{"formula": "WMoN2", "sg": "P63/mmc", "case": "neutral W vacancy, 32-atom cell", "xc": "DFT-PBE", "mean radial displacement of the defect's first coordination shell (positive outward) [angstrom]": 0.031, "largest displacement magnitude among host-lattice atoms [angstrom]": 0.201}
{"formula": "Nb2AsP", "sg": "Imm2, No. 44", "case": "Si_As, substituted fraction x = 1/9", "xc": "DFT (r2SCAN)", "ΔE_sub [eV]": 1.01}
{"formula": "MoAl5", "sg": "R-3c", "case": "neutral Mo-on-Al antisite (next to 10 Al and 2 Mo), 48-atom cell", "xc": "DFT-PBE", "near-Fermi-level density of states (DOS, window half-width ≈ 0.4 eV) [states/eV per atom]": 0.305}
{"formula": "Si3GeSn2", "sg": "Imm2, No. 44", "xc": "GLLB-SC", "me* [m0]": 0.27}
{"formula": "Pb2SeTe", "sg": "R-3m", "case": "(11-20) surface, 8.9 Å film", "xc": "DFT-PBE", "remark": "doubtful: it includes the strain energy of another functional's geometry", "surface energy per unit area [J/m2]": 0.22}
{"formula": "Li2TaNbS6", "sg": "R3, No. 146", "xc": "AM05", "volume per atom [Å³ per atom]": 19.3}
{"formula": "211 MAX phase vanadium aluminium carbide", "xc": "optB88-vdW", "near-Fermi-level density of states (DOS, window half-width ≈ 0.4 eV) [states/eV per atom]": 0.562}
{"formula": "GaAl6", "sg": "R-3m, No. 166", "case": "Pb_Al (site 2 of 3), substituted fraction x = 1/24", "xc": "DFT-PBEsol", "remark": "doubtful", "near-Fermi-level density of states (DOS, window half-width ≈ 0.4 eV) [states/eV per atom]": 0.374}
{"formula": "Fe2CoNi", "sg": "P4/mmm", "case": "(110) surface, 7.2 Å film", "xc": "EAM (force field)", "surface energy per unit area [J/m2]": 1.76}
{"formula": "rock-salt LuBi", "sg": "Fm-3m", "case": "Hf substituting for Lu, 6.25% Hf", "xc": "DFT-PBE", "near-Fermi-level density of states (DOS, window half-width ≈ 0.4 eV) [states/eV per atom]": 0.203}
{"formula": "laurionite (HPbOCl)", "case": "Sb_Pb, substituted fraction x = 1/8", "xc": "DFT (LDA)", "total spin moment ms of the cell [μB]": 1, "largest atomic spin magnetic moment [μB]": 0.296}
{"formula": "GaB3N3As", "sg": "Cm, No. 8", "xc": "DFT (LDA)", "volume per atom [Å³ per atom]": 11.7}
{"formula": "Au3NbSe4", "sg": "P-43m, No. 215", "xc": "PET-OMAD-S (machine-learned potential)", "polycrystalline shear modulus in the Voigt-Reuss-Hill approximation [GPa]": 18.09, "isotropic Young's modulus in the Voigt–Reuss–Hill (VRH) scheme [GPa]": 46.50, "C11 [GPa]": 68.95, "C12 [GPa]": 19.63, "C44 [GPa]": 14.68}
{"formula": "AuCuFe2Bi2(001) surface", "sg": "P-4m2, No. 115", "case": "t_film = 7.6 Å", "xc": "DFT-PBEsol", "work function [eV]": 3.76}
{"formula": "t-zirconium(IV) oxide(100) surface", "case": "t_film = 10.8 Å", "xc": "DFT (r2SCAN)", "VBM depth below vacuum [eV]": 6.06}
{"formula": "PtPdSe4", "sg": "P21/c, No. 14", "xc": "DFT-PBEsol", "calculated Eg (direct) [eV]": 0.476}